Calculated properties

H_i in a-In-Zn-O (In:Zn = 2:1), q = +1, H attached to an O that binds Zn at 2.02 Å, Zn at 2.13 Å and In at 2.24 Å, with the second-nearest O 1.8 Å from H
functional: r²SCAN
remark: a learned potential made the glass; this method's wavenumbers just missed their lab check
harmonic O-H stretch wavenumber: 3384 cm-1
O-H bond length: 0.982 Å
Bader charge of H: 0.59 e

an extra Cl atom in amorphous Ti35Si22N43, in one cell, at the highest saddle of the easiest endless path, with nearby atoms Ti 2.28, Si 2.48, Ti 2.53, N 2.55, N 2.60, Ti 2.63, Ti 2.68 Å away, without zero-point energy
functional: RPBE on rescaled r2SCAN geometries
remark: not checked against measurements; the glass itself settled at a site, which makes this unsure; a most stable site has a host atom moved to another place, and a lower one may have been missed; for H in metallic glasses such barriers are mostly above the measured ones; a learned potential made the glass
activation energy of diffusion: 4.42 eV

a vacancy of Ru in amorphous Ru50Ta50, mean over sites
functional: r²SCAN
remark: not checked against measurements; a learned potential made the glass; only 2 sites gave a value; sites were chosen for an easy hop of the host's atom
formation energy (against bulk Ru): 2.22 eV

a-SiO<sub>2</sub> slab with 4.1 surface OH per nm², bis(ethylbenzene)molybdenum adsorbed, 1.45 nm² supercell, gas pressure 10 Pa
functional: transition-state theory on rev-vdW-DF2//r2SCAN+rVV10
remark: not checked against measurements; one patch of a glass that a learned potential made; the slab has a lower form
log10 of the equilibrium fractional coverage by the intact molecule, ignoring reactions (250 °C): -5.4

N-doped monoclinic HfO<sub>2</sub> (P21/c) with N on 9.38% of anion sites and charge-compensating vacancies on 4.69% of O sites, supercell of Hf<sub>32</sub>O<sub>55</sub>N<sub>6</sub>, σ<sub>ij</sub> = 0 for all components
functional: r2SCAN+rVV10
density: 10.105 g/cm³
effective polar phonon frequency: 341 cm-1

β-Ga<sub>2</sub>O<sub>3</sub>, H<sub>i</sub> center, charge +1, Cs symmetry, local vibrational mode: the 3rd highest of 3, a bend or wag of H across its bond to O
functional: r²SCAN
share of the mode's kinetic energy (on the defect's H): 0.96
share of the mode's kinetic energy (on an O 1.06 Å from the defect's H): 0.02

bare rutile TiO2(110), surface Ti atom (bonded to 5 O; 1.4 Å below the surface's top heavy atom; one of 6 alike)
functional: r2SCAN ΔSCF on r2SCAN+rVV10 geometries
remark: less sure for a transition metal in a compound
initial-state part of the Ti 2p3/2 shift (relative to the substrate's own line): -0.08 eV

diamond cubic Si (Fd-3m), interstitial Ca, net spin 0 μB at charge +2 and 1 μB at charge +1
functional: DD-r2SCAN
transition level above valence band (+2/+1): 0.84 eV
transition level below conduction band (+2/+1): 0.31 eV

a-InZnO (In:Zn = 1:3), O atom (bonded to 5 Zn; to 4 Zn without the defect; 2.64 Å from the defect) at an O vacancy (charge 0; the missing O was bonded to 1 In and 3 Zn; nearest metals Zn at 1.7 Å, In at 1.9 Å, Zn at 1.9 Å, Zn at 2.2 Å and Zn at 3.0 Å)
functional: r²SCAN
remark: not checked against measurements; a learned potential made the glass; it may ionize in a larger cell; with the core hole its sign may differ
initial-state O 1s binding-energy shift (relative to its element's mean in the defect-free film): 0.07 eV
initial-state O 1s binding-energy shift (relative to the same atom without the defect): 0.05 eV

rutile cell of 8 TiO<sub>2</sub> formula units in which germanium replaces 6 of the titanium atoms, one quasi-random cell, stress-free, space group Imm2, the ideal rutile cell's axes a ≤ b, single domain at 0 K and fixed strain
functional: r2SCAN+rVV10 with PBEsol's Born charges and ε∞
remark: this method missed its lab check; functionals disagree over twofold along one direction; undoped rutile TiO2 comes out much too soft
lowest principal static permittivity: 17.5
middle principal static permittivity: 26.9
highest principal static permittivity: 62.4

a-Al<sub>2</sub>O<sub>3</sub> surface covered with fluorine at 7.2 atoms/nm², reaction MoF6 → MoF5* + F*, 1.11 nm² supercell, gas pressure 10 Pa
functional: transition-state theory on rev-vdW-DF2//r2SCAN+rVV10
remark: this method missed its lab check on sticking probabilities; a lower, reacted state exists; includes a rearrangement of the surface; one patch of a glass that a learned potential made; the product can fall back, so it assumes a further step that takes 1 s; the slab has a lower form
log10 of the net rate per site in s⁻¹, ignoring competing reactions (150 °C): 2.3
log10 of the net rate per site in s⁻¹, ignoring competing reactions (250 °C): 2.1
log10 of the net rate per site in s⁻¹, ignoring competing reactions (350 °C): 0.6
log10 of the net rate per site in s⁻¹, ignoring competing reactions (450 °C): -1.2

bare Mo(110), reaction MoO2Cl2 → MoO2Cl2* (between the inhibitors) at a full inhibitor layer of butylamine (bound by BuNH2 → C4H10N* + ½ H2; 5.9 per nm²), 1.54 nm² cell, gas at 10 Pa
functional: transition-state theory on r2SCAN+rVV10
remark: not checked against measurements; from a constrained structure, not a true saddle; the adsorbed precursor is ionized, so this holds only at about one per cell; the inhibitors move aside, over an unknown barrier; the top may be a constrained point on the way into the layer; with estimated vibrations
log10 of the net rate per site in s⁻¹, ignoring competing reactions (250 °C): -13.9
log10 of the net rate per site in s⁻¹, ignoring competing reactions (400 °C): -10.9
log10 of the net rate per site in s⁻¹, ignoring competing reactions (550 °C): -8.9

wurtzite GaN (P63mc), interstitial N next to interstitial N, charge +2
functional: r²SCAN
Bader charge of N (mean over 2 atoms 0.6 Å from the defect's centre): -0.29 e
Bader charge of N (one atom 1.7 Å from the defect's centre): -0.95 e
Bader charge of N (one atom 1.8 Å from the defect's centre): -0.90 e
Bader charge of Ga (one atom 2.1 Å from the defect's centre): 1.59 e
Bader charge of Ga (one atom 2.4 Å from the defect's centre): 1.62 e
Bader charge of Ga (mean over 2 atoms 2.8 Å from the defect's centre): 1.62 e

gas-phase reaction Ta(NEt2)5 → Ta(NEt2)4 + NEt2
functional: a collision-limit estimate on ωB97M(2)//PBE0-D3(BJ)
remark: not checked against measurements
log10 of an upper bound on the high-pressure rate constant in s⁻¹ (200 °C): -7.6
log10 of an upper bound on the high-pressure rate constant in s⁻¹ (300 °C): -2.5
log10 of an upper bound on the high-pressure rate constant in s⁻¹ (400 °C): 1.1

amorphous indium gallium zinc oxide with an atomic ratio of In:Ga:Zn = 2:2:1, Ga atom (bonded to 5 O; 3.21 Å from the defect) at interstitial H (charge +1; as a hydroxyl; nearest metals Ga at 2.5 Å, In at 2.7 Å, Ga at 2.8 Å, Zn at 2.8 Å and In at 2.9 Å)
functional: r²SCAN
remark: such values missed their lab check; a learned potential made the glass; the sign means little, as η is near 1
quadrupole coupling C_Q of ⁷¹Ga: 7.9 MHz
field-gradient asymmetry η: 0.92

amorphous phase of HfSiO<sub>4</sub>, reaction Hf-O + H2O → Hf-OH + H-O of one molecule with one Hf-O bond, at a representative 1.98 Å Hf–O bond, with the attacked Hf coordinated by 6 O, and the leaving O by 1 Si and 1 Hf at 134° to that bond
functional: PBE0-D3(BJ) on r2SCAN+rVV10 geometries
remark: barely checked against measurements; a learned potential made the glass; other bonds change too; probably about 0.2 eV too low, to judge by coupled cluster on molecules; the search is unsure in glasses with a metal; includes the molecule's move from another atom, where it may react more easily; the attacked bond doesn't fully break
activation barrier (from the molecule's lowest state beside the bond): 1.72 eV